First-principles data

| compound | method | remark | result |
|---|---|---|---|
| MgH2(100)/AgAlTe2(110) | r2SCAN+rVV10 | - | ideal work of separation (W_sep) 0.57 J/m²; shortest interatomic distance across the interface 1.69 Å; interface dipole (ID) -0.73 eV |
| monoclinic Al2O3(100)/Ta(110) | r2SCAN+rVV10 | an idealized interface; this method failed its lab check | inverse interface capacitance with both electronic and lattice screening -0.8 m²/F; ΔEOT (relaxed ions) -0.3 Å |